First-principles data

1. hydroxylated (101) surface of α-cristobalite SiO2, 4.9 OH nm⁻², all single silanols, reaction O-Mn(C5H5)* + H2 → O-MnH* + CpH (co-reactant's ligand exchange; following O-H* + MnCp2 → O-Mn(C5H5)* + CpH; the grafted Mn is bonded to one O and one OH of the surface), cell cross-section 1.63 nm² parallel to the surface: r²SCAN+rVV10 (remark: a second program differs on some of this step's energies; the reference surface isn't in its lowest form; the reference surface relaxed to a lower form) length of the newly formed Mn-H bond in the product 1.68 Å